Computed values

## amorphous mixed oxide of indium, gallium and zinc in the atomic proportions 1:3:2, H atom (neighbours Ga at 1.56 Å (which has 4 O); nearest O at 2.57 and 2.69 Å; H at 2.27 Å) at an O vacancy holding two H (charge 0; as two H on metals; the missing O was bonded to 2 Ga and 1 Zn; nearest metals Ga at 1.9 Å, Ga at 2.0 Å, Zn at 2.2 Å, Ga at 3.1 Å and Ga at 3.2 Å)
LAK on r2SCAN geometries results
remark: such values missed their lab check, which had only other elements; a learned potential made the glass
electric quadrupole coupling constant C_Q of the ²H nucleus: 0.078 MHz
EFG asymmetry parameter η: 0.16

## SiH₄(a) → SiH₃(a) + H(a) on the Mo(110) surface with a preadsorbed fluorine density of 10.7 atoms/nm², simulation cell of 1.12 nm² in the surface plane
rev-vdW-DF2 results
remark: this method missed its lab check on clean surfaces' barriers; the layer rearranges into a higher form than its reference, and a lower one may exist; an adsorbed state may be short-lived; the layer has a lower arrangement that the search missed; the top lies below the separated reactants or products
reverse activation energy relative to the separately adsorbed products: 0.97 eV

## initially bare Al(110), after adsorbing 8.9 O per nm², 0.90 nm² cell
rev-vdW-DF2//r2SCAN+rVV10 results
remark: a rebuilt layer, which a real surface needn't reach; r2SCAN+rVV10 missed its lab check on level shifts
φ: 4.34 eV
ΔΦ relative to the unmodified surface: 0.08 eV

## cubic-derived (Fm-3m) HfO₂ (111) film with 5 layers of metal ions and vacuum on both sides, at -3% biaxial strain, bare, held to its symmetry
LDA on r2SCAN+rVV10 geometries results
remark: not checked against measurements; keeps its phase only while its symmetry is held
specific surface energy (mean of both faces, relative to the equally strained crystal): 1.01 J/m^2
energy above the unstrained bulk P21/c phase: 459.7 meV per cation
magnitude of the vacuum-level offset between the two faces: 0.00 eV

## the aqueous oxidation of the Ge-Si bond of GeF3-SiH3 (a cluster model of SiGe) by HO2⁻, 3 further explicit waters, etchant at 1 mol/L, multistep oxidation
LC-ωPBE-D3(BJ)/SMD//B3LYP-D4 results
remark: this method missed its lab check; ωB97M-V's barriers for Ge and SiGe are far above those from measured etch rates
largest free energy barrier at 25 °C measured from the reactants or any preceding minimum: 89.7 kJ/mol
common logarithm of the transition-state theory (TST) rate per bond per second in 1 molar etchant at 25 °C: -2.9

## alpha-quartz SiO2 (P3221), Ga on Si's site, charge 0, spin 1/2, about C1 symmetry, nucleus: Si with 4 O at 1.60 to 1.62 Å, 4.06 Å from the atom with the most spin
DFT-HSE06 results
remark: HSE06, which gave the structure, may spread the hole too far; the isotropic part lacks core polarization
²⁹Si HFC Axx (principal value of smallest magnitude): 1.00 MHz
median-magnitude eigenvalue of A(²⁹Si): 2.07 MHz
²⁹Si A-tensor eigenvalue of greatest magnitude: 2.24 MHz

## HfCd (P4/nmm), r2SCAN structure
r2SCAN + spin-orbit coupling results
average carrier speed at the Fermi level: 6.61 ×10⁵ m/s

## gas-phase dissociation PH2(NEtMe)⁺ → PH(NEtMe) + H⁺
ωB97M-V//ωB97X-D3(BJ) results
remark: not checked against measurements
0 K dissociation energy: 8.83 eV

## one Cr atom on free-standing monolayer 1T-SnS2 with two S vacancies, one in each face and as close as they can be, at its deepest site
r2SCAN+rVV10 results
distance of the atom from the monolayer mid-plane: 0.01 Å
Bader effective charge of Cr, positive for electron loss: 1.17 e
Hirshfeld moment on Cr: 3.57 Bohr magnetons
net spin moment: 4 Bohr magnetons
minimum Cr–S separation: 2.40 Å

## TiN(100) (clean surface), reaction [C6H6N]* + MoCp2H2 → H* + [C6H6N]MoH(C5H5)2 (MoCp2H2 = bis(cyclopentadienyl)dihydridomolybdenum) at a full inhibitor layer of aniline (bound by aniline → C6H6N* + ½ H2; 4.5 per nm²), surface cell area 1.78 nm², p = 10 Pa
transition-state theory on optB88-vdW//r2SCAN+rVV10 results
remark: not checked against measurements; from a constrained structure, not a true saddle; its electronic state is in doubt; with estimated vibrations
log10 of the first-order rate constant for reaction of the adsorbed species, in s⁻¹, at 250 °C: -36.0

## barium–bismuth neutral-atom pair in isolation, pair energy minus the sum of the isolated-atom energies, lowest state found
scalar-relativistic ωB97M-V results
remark: not checked against measurements; lacks spin-orbit coupling, which matters here
interaction energy at a separation of 1.2 Å: 181.0 eV
interaction energy at a separation of 1.3 Å: 125.3 eV
interaction energy at a separation of 1.4 Å: 87.95 eV
interaction energy at a separation of 1.5 Å: 62.19 eV
interaction energy at a separation of 1.6 Å: 43.88 eV
interaction energy at a separation of 1.8 Å: 21.58 eV

## the fcc Rh(111) / 12.4 Si atoms per nm² / fcc Rh(111) junction, listed from the bottom up, close-packed rows parallel, the two leads twinned
DFT-PBEsol results
remark: the same calculation in r2SCAN missed its lab check; an idealized interface; a lower structure may exist
lowest work of separation over all cuts: 3.92 J/m^2

## gas-phase reaction PH2Cl → PH2 + Cl
a collision-limit estimate on PBE0-D3(BJ) results
remark: not checked against measurements
log10(k∞,max/s⁻¹) at 200 °C: -19.6
log10(k∞,max/s⁻¹) at 300 °C: -13.3
log10(k∞,max/s⁻¹) at 400 °C: -8.9

## dissociative electron ionisation of isolated Ge(OH) (products: Ge⁺, OH, 2 e⁻)
CCSD(T)//ωB97X-D3(BJ) results
remark: not checked against measurements
thermodynamic threshold (T = 0 K): 12.00 eV

## chlorine-terminated Si(001)-2×1 surface, reaction PH3(g) + Cl* → PH2* + HCl(g) (exchange with a surface group; the two bonds swap partners) at a surface Si atom, 2.36 nm² slab cell
r2SCAN+rVV10 results
ZPE(TS) − ZPE(adsorbed state): -0.05 eV
difference in zero-point energy between the transition state and the separated reactants: -0.03 eV
zero-point energy correction to the adsorption energy before reaction: 0.03 eV
zero-point energy correction to the reaction energy from the separated reactants to the separated products: -0.01 eV

## ytterbium-doped ZrO₂ in the polar Pca2_1 phase, Yb on 6.25% of cation sites with compensating V_O on 1.56% of O sites, stress-free, one SQS (Zr₃₀Yb₂O₆₃), homogeneous switching, polar layers become spacers and spacers become polar
DFT-PBEsol results
remark: the same calculation in r2SCAN+rVV10 missed its lab check; real films switch at far lower fields
homogeneous-switching coercive field from the path's steepest slope, forward: 7.5 MV/cm
Ec,int from the path's maximum slope, backward direction: 6.4 MV/cm

## substitutional Ag at a top-layer Si site of the Si-terminated CoSi₂(111) surface
r2SCAN+rVV10 on rescaled rev-vdW-DF2 geometries results
remark: the same calculation in rev-vdW-DF2 missed its lab check on pure metals; the thin clean slab is slightly more stable with its upper planes slid
E_f(Ag_Si) with respect to solid Ag and Si: 1.53 eV
energy of segregation from the corresponding site 6.1 Å deep to this site (negative if favorable): -1.02 eV

## amorphous oxide of In and Zn in the atomic ratio 1:1, Zn atom (neighbours O at 1.96, 1.97 and 2.14 Å; H at 1.63 Å; nearest metal Zn at 2.90 Å; 1.63 Å from the defect) at interstitial H (charge -1; as H on metal; nearest metals Zn at 1.6 Å, Zn at 1.8 Å, In at 2.6 Å, In at 2.8 Å and Zn at 3.2 Å)
HSE06 on r2SCAN geometries results
remark: such values missed their lab check; a learned potential made the glass; usually not the lowest form at this charge; includes a lasting rearrangement of the glass
⁶⁷Zn NQCC (C_Q): 23.1 MHz
EFG asymmetry parameter η: 0.30

## freestanding anatase (I41/amd) TiO₂ (001) slab with 10 cation layers, clean slab
r2SCAN+rVV10 results
remark: not checked against measurements
effective coordination number in cation layer 1 from the surface, averaged over both faces: 4.2
effective coordination number in cation layer 2 from the surface, averaged over both faces: 6.0
effective coordination number in cation layer 3 from the surface, averaged over both faces: 6.0
effective coordination number in cation layer 4 from the surface, averaged over both faces: 6.0
effective coordination number in cation layer 5 from the surface, averaged over both faces: 6.0

## pristine W(110), butyltrihydroxysilane adsorbed, lateral cell area: 1.13 nm²
rev-vdW-DF2//r2SCAN+rVV10 results
remark: this method missed its lab check on desorption; the adsorbed molecule has a nearly broken bond
adsorption energy of the intact molecule, negative when bound: -1.84 eV

## vitreous As₂Se₃, reaction As-Se + H2O → As-OH + H-Se of one molecule with one As-Se bond, a single typical 2.43 Å bond between the attacked As (bound to 3 Se) and the leaving Se (bound to 2 As, bond angle 98°)
r2SCAN on r2SCAN+rVV10 geometries results
remark: not checked against measurements; a learned potential made the glass
pre-reactive complex energy relative to the separated reactants (free molecule and empty glass): -0.10 eV

## one Co atom on free-standing pristine monolayer h-BN, at 6% biaxial tension, at the transition state for passing through
r2SCAN+rVV10 results
distance of the atom from the monolayer mid-plane: 0.00 Å
Bader effective charge of Co, positive for electron loss: 0.40 e
Hirshfeld moment on Co: 0.96 Bohr magnetons
net spin moment: 1 Bohr magnetons
minimum Co–N separation: 1.76 Å
minimum Co–B separation: 1.79 Å

## magnesium- and tantalum-codoped wurtzite AlN, with 25% and 12.5% of cation sites occupied, respectively, (0001) growth plane, -3% biaxial strain, disorder represented by a single quasi-random Al₃₀Mg₁₂Ta₆N₄₈ supercell
r2SCAN+rVV10 results
remark: not checked against measurements
ε⊥^S (static, E ⊥ c): 8.62
low-frequency dielectric constant for E ∥ c, clamped cell: 10.30

## amorphous In2O3, O atom (bonded to 4 In; 2.85 Å from the defect) at interstitial H (charge -1; as a hydroxyl; nearest metals In at 2.6 Å, In at 2.7 Å, In at 2.8 Å, In at 2.9 Å and In at 3.0 Å)
LAK on r2SCAN geometries results
remark: such values missed their lab check; a learned potential made the glass; metals trap two of the electrons, and in HSE06 such forms are almost never as stable as charge +1; includes a lasting rearrangement of the glass
C_Q(¹⁷O): 1.43 MHz

## Janus WSSe (Se-W-S from bottom to top) on monolayer WSe₂ with AbA BaB stacking, site letters run upward, cations lowercase and anions uppercase, layers constrained to equal in-plane lattice constants
optB86b-vdW results
remark: not checked against measurements; sensitive to the choice of valence shells
distance from the top atomic plane of the lower layer to the bottom atomic plane of the upper layer: 3.200 Å

## bare Ru(0001), intact adsorbed benzotriazole, coverage 0.99 per nm²
r2SCAN on r2SCAN+rVV10 geometries results
work function with the adsorbate present: 3.90 eV

## interstitial carbon at the Σ3 (112)[11̄0] symmetric tilt grain boundary in NiAl with the CsCl structure, areal solute density 4.98 atoms/nm²
LAK + Landauer transport results
remark: the same calculation in r2SCAN missed its lab check on pure metals' clean boundaries
additional specific resistance due to the solute: 0.5 fΩ m²
Sharvin-corrected specific resistance: 0.806 fΩ m²
electron reflection coefficient R (mean): 45.7 %
Landauer conductance per unit cross-sectional area: 0.5674 ×10¹⁵ S/m²

## In in place of one Pt atom 1.0 Å below the Si-terminated PtSi(011) surface, axes b < a < c, In relaxes off the site
rev-vdW-DF2 results
remark: this method missed its lab check on pure metals
substitutional incorporation energy (In source: gaseous InH₃ minus 3/2 H₂, Pt sink: crystalline Pt): -1.00 eV

## gaseous BMe(AsH3), name: (arsine)(methyl)boron
CCSD(T)//ωB97X-D3(BJ) results
remark: not checked against measurements; a ground state's spin is unsure; the ion is at best metastable
adiabatic electron affinity (EA_a): 0.13 eV

## interstitial F in amorphous In-Ga-Zn oxide (In:Ga:Zn = 1:3:6), at a site where it rests at charge -1 as a fluoride ion, with F bonded to Ga at 1.95 Å, Zn at 2.21 Å, Zn at 2.33 Å, Fermi level at the conduction band minimum, against ½F2
DD-PBE0 results
remark: a learned potential made the glass; not checked against measurements; one site in one model
energy of formation for charge state -1: -3.99 eV

## Lu/Ta-codoped ZrO₂ in the antipolar Pbca phase, 12.5 cation% Lu and 12.5 cation% Ta, no applied stress, one SQS realization with cell contents Zr₂₄Lu₄Ta₄O₆₄
DFT (LDA) results
remark: not checked against measurements
minimum pseudocubic lattice parameter: 4.983 Å
intermediate edge length of the pseudocubic cell: 5.033 Å
longest pseudocubic lattice constant: 5.203 Å

## Ge(100)-(2×1):H, one H per surface dimer atom, reaction Ge-H* + BCl3 → Ge-BCl2* + HCl (ligand exchange on a hydrogen-ended surface), 1.28 nm² slab cell
HSE06-D3(BJ)//r2SCAN+rVV10 results
remark: not checked against measurements
activation barrier relative to the adsorbed state: 1.39 eV
energy of the transition state above the separated reactants: 0.97 eV
barrier for the back reaction of the adsorbed products: 0.83 eV
overall activation energy, largest rise from any state to a later one, with desorption included: 1.39 eV